First-principles data

## LiInSnTe3Se (P1, #1)
rMS-RPBEl results
remark: doubtful: it includes the strain energy of another functional's geometry
energy of formation: -0.46 eV/atom

## Nb3Ir (Pm-3n, #223)
RPA@r2SCAN results
energy of formation: -0.45 eV/atom

## MgSc3Ru2 (P4/mmm, #123)
AM05 results
energy of formation: -0.40 eV/atom

## Na2HgBrCl3 (Amm2, #38)
PBEsol results
energy of formation: -1.32 eV/atom

## ordered CsRbAuAs0.5P0.5 (Pm, #6)
PBEsol results
energy of formation: -0.46 eV/atom

## VCuPd2 (I-4m2, #119)
r²SCAN results
energy of formation: -0.19 eV/atom

## SrPb2Te3 (P-3m1, #164)
LDA results
energy of formation: -0.81 eV/atom

## TaHfVN3 (P-6)
RPA@r2SCAN results
energy of formation: -1.14 eV/atom

## ordered Hf3Te1.5Se0.5 (Amm2, #38)
SCAN+rVV10 results
energy of formation: -0.72 eV/atom

## Hf3STe2Se3 (P1)
optB88-vdW results
remark: doubtful: it includes the strain energy of another functional's geometry
energy of formation: -1.26 eV/atom

## Cu2Ag (P-3m1, #164)
PET-OMAD-S (machine-learned potential) results
energy of formation: 0.12 eV/atom

## HfScCu (P4/nmm, #129)
HSE06 results
remark: doubtful: it includes the strain energy of another functional's geometry
energy of formation: -0.12 eV/atom

## SrAu3Zn2 (P6/mmm, #191)
SevenNet-0 (machine-learned potential) results
energy of formation: -0.51 eV/atom

## Ta2TiB6 (P6/mmm, #191)
r²SCAN results
energy of formation: -0.86 eV/atom

## RbLaO2 (P6_3/mmc, #194)
PBEsol results
energy of formation: -2.65 eV/atom

## TiV2Ir (P42/mmc)
PBEsol results
energy of formation: -0.53 eV/atom

## Sn3PO4F3 (R3)
vdW-DF2 results
energy of formation: -2.25 eV/atom

## Sr3Ca3GeO8 (C2/m, #12)
r2SCAN+D3(BJ)-ATM results
remark: doubtful: it includes the strain energy of another functional's geometry
energy of formation: -2.86 eV/atom

## InGa3BSb5 (R3m, #160)
PBEsol results
energy of formation: 0.11 eV/atom

## MgZrIrAl (F-43m, #216)
LDA results
energy of formation: -0.66 eV/atom

## ScInO (R-3m, #166)
HSE06 results
energy of formation: -2.15 eV/atom

## ordered Sr0.8Ba0.2S (I4/mmm, #139)
WC results
remark: doubtful: it includes the strain energy of another functional's geometry
energy of formation: -2.18 eV/atom

## BeZn3S3Se (R3m, #160)
PBEsol results
energy of formation: -0.83 eV/atom

## Mg2GeO4 (P-3m1, #164)
r2SCAN+D3(BJ)-ATM results
remark: doubtful: it includes the strain energy of another functional's geometry
energy of formation: -2.53 eV/atom

## LuNi4Sn (Cmmm, #65)
r²SCAN results
energy of formation: -0.35 eV/atom

## Mg2SiS4 (Fd-3m, #227)
AM05 results
remark: doubtful: it includes the strain energy of another functional's geometry
energy of formation: -0.96 eV/atom

## LaH2I (R-3m, #166)
vdW-DF-cx results
energy of formation: -1.18 eV/atom

## BaSrLuAsO6 (F-43m, #216)
mBEEF results
energy of formation: -2.85 eV/atom

## MgSiAs2 (Cm, #8)
TPSS results
remark: doubtful: it includes the strain energy of another functional's geometry
energy of formation: -0.28 eV/atom

## ScInN2 (Cmmm)
r²SCAN results
energy of formation: -1.03 eV/atom

## Li2Bi2O2SSe (P4mm, #99)
RPA@r2SCAN results
energy of formation: -1.24 eV/atom

## HfPtNi2 (P4/mmm, #123)
HSE06 results
energy of formation: -0.78 eV/atom